Simulation summary

Compound  System  Method  Remark  Result
(101) surface of α-cristobalite SiO2 with a single-silanol density of 4.9 nm⁻²  etch step (*O)3Si(SH) + HF(g) → (*O)3SiF + H2S(g) (HF replacing SH), 1.63 nm² cell  HSE06-D3(BJ)//r²SCAN+rVV10 with a CCSD(T) cluster correction  r2SCAN+rVV10 missed its lab check on barriers  barrier height ΔE‡ above the adsorbed pre-reaction complex 1.67 eV; barrier height relative to the separated reactants 1.26 eV; E(TS) − E(adsorbed products) 2.29 eV
H-terminated Si(111) (one H per surface Si atom)  reaction Si-H* + MgCp2 → Si-Mg(C5H5)* + CpH (ligand exchange on a hydrogen-ended surface), 1.15 nm² cell  rev-vdW-DF2//r²SCAN+rVV10  not checked against measurements  intrinsic activation energy (adsorbed state to transition state) 1.38 eV; ETS relative to the separated reactants 0.99 eV; E(TS) − E(adsorbed products) 0.88 eV; overall activation energy (maximum energy increase from any state to any later state, including desorption) 1.38 eV
chlorine-passivated Si0.5Ge0.5(100)-(2×1) surface with a single Cl on every dimer atom  reaction Ge2H6 → GeH2(GeH3)* + H*, 1.22 nm² cell  r²SCAN+rVV10  this method missed its lab check on barriers; a lower, reacted state exists; one random arrangement of the alloy  barrier height measured from the adsorbed state 1.67 eV